Calculated properties

HSE06 run on Zr5CaN6 (C2/m), (010) face, thickness t = 9.7 Å (remark: doubtful: it includes the strain energy of another functional's geometry) finished: surface energy = 3.25 J/m2